[VASP (HSE06 single points, Freysoldt)] vacant triply coordinated oxygen site next to a single La atom in HfO2 with Δμ(O) set to −3 eV: thermal depth of the first trapped electron = 1.97 eV, relaxation energy E_rel of the first electron = 1.05 eV, correlation energy U of the defect center = 0.985 eV, EB = 1.15 eV